Computed values

| Crystal | Space group | Method | Result |
|---|---|---|---|
| Ni5InSe8 | F-43m | r2SCAN | magnetization M 0.21 μ_B/atom |
| Na3AsSe4 | I-43m | r²SCAN+rVV10 | principal EFG component Vzz at the Na site -0.72 ×10²¹ V/m²; Na quadrupolar asymmetry parameter ηQ 0.00; Na quadrupolar coupling magnitude 1.82 MHz; highest ν_NQR(Na) 0.909 MHz; principal EFG component Vzz at the As site 0.00 ×10²¹ V/m²; principal EFG component Vzz at the Se site 52.0 ×10²¹ V/m² |
| ZrAgSn2 | P4/nmm | r2SCAN | distance between the nearest silver and tin atoms 2.86 angstrom; shortest Sn–Sn distance 2.95 angstrom; distance between the nearest zirconium and tin atoms 3.03 angstrom |
| Am4Pd3Cu | Pmm2, orthorhombic | r2SCAN | density of states at the Fermi level 0.58 per eV per atom |
| RbNbBr6 | F-43m | r²SCAN+rVV10 | electron effective mass m* 1.50 m_0 |
| NaMnZr2F11 | C2/m, monoclinic | r²SCAN+U shifted to the HSE06 gap | long-wavelength index of refraction 1.48; optical permittivity ε_opt 2.18; index of refraction at 589 nm 1.49; long-wavelength birefringence 0.029; birefringence (λ = 589 nm) 0.031; Abbe value 69 |
| BaCa2Ag | P4/mmm, tetragonal | r2SCAN | calculated band gap 0.00 eV |
| Cu2ZrTeS2 | C2/m, monoclinic | r2SCAN | energy offset between the first and second valence bands 0.58 eV |
| TiNiZn | Cmcm, orthorhombic | r2SCAN | optical absorption per unit volume of a small spherical particle in water between 400 and 700 nm 15 μm²/μm³; optical absorption per unit volume of a small spherical particle in water between 700 and 1350 nm 4.8 μm²/μm³ |
| BaMn2Si2O7 | C2/c, monoclinic | r²SCAN+U shifted to the HSE06 gap | 589 nm refractive index along an indicatrix axis inclined at 5° to a 1.72; index of refraction along b at a wavelength of 589 nm 1.73; refractive index at 589 nm nearly normal to the ab plane 1.74 |
| RbNaAuAs | P21/m, monoclinic | r²SCAN+rVV10 | electron effective mass m* 0.20 m_0 |
| SrCa2Si3O9 | P-1, triclinic | r2SCAN | dE_g/dP 60.8 meV/GPa; calculated V(dE_g/dV) -5.05 eV; calculated aV (lowest direct gap) -5.05 eV; bulk modulus −V(∂P/∂V) 83.0 GPa |